At the HSEsol level, monoclinic PbSn5S6 (C2/m) shows a mean atomic volume of 23.9 Å³ per atom. According to r2SCAN+SOC, monoclinic Ge5SSeTe3 (Cm) ((001)-plane biaxial strain: +2%) has a mean atomic volume of 26.6 Å³ per atom. According to AM05, orthorhombic HfTi2Ag2NiAl3 (Amm2) has a mean atomic volume of 15.9 Å³ per atom. At the DFT-PBEsol level, orthorhombic CsRb4ICl4 (Imm2) shows a mean atomic volume of 39.0 Å³ per atom. According to r2SCAN+SOC, tetragonal SrPd2SnP (I4mm) has a mean atomic volume of 20.6 Å³ per atom. According to PET-OMat-S (machine-learned potential), monoclinic K2RbSc3Te6 (Cm) has a mean atomic volume of 33.8 Å³ per atom. At the HSE06+D3(BJ) level, PtSeTe (C2/m) shows a mean atomic volume of 21.5 Å³ per atom. According to DFT (r2SCAN), trigonal Mg3Cu3S4Te2 (P3m1) has a mean atomic volume of 22.5 Å³ per atom. According to DFT (r2SCAN), triclinic BaAu2SiTe3Se (P1) (uniaxially strained by +1.6% along [100]) has a mean atomic volume of 32.5 Å³ per atom. At the r2SCAN+D3(BJ) level, N2SeS2O2 (C2/c) (at 2 GPa) shows a mean atomic volume of 15.8 Å³ per atom. According to rev-vdW-DF2, trigonal SrSnF6 (P312) has a mean atomic volume of 17.7 Å³ per atom. According to DFT (r2SCAN), MgPb2Sn2S5 (R3m) has a mean atomic volume of 24.1 Å³ per atom. According to SevenNet-l3i5 (machine-learned potential), orthorhombic Ge3Si7 (Imm2) (uniaxially strained by -0.5% along [010]) has a mean atomic volume of 21.3 Å³ per atom. According to DFT (r2SCAN), Li2Al2SeS3 (C2) has a mean atomic volume of 20.6 Å³ per atom. At the BEEF-vdW level, VCrW (Fmm2) shows a mean atomic volume of 13.7 Å³ per atom. According to DFT (LDA), YMoPb (P4/nmm) has a mean atomic volume of 21.8 Å³ per atom.